## initially bare GaN(10-10), after adsorbing 4.1 H per nm², reaction 1/2 H2(g) → H(surface), 0.99 nm² cell
HSE06//r2SCAN+rVV10 results
remark: not checked against measurements
integral reaction energy at this coverage, averaged from zero coverage: -1.01 eV
mean reaction energy between 2.0 nm⁻² and this coverage: -1.07 eV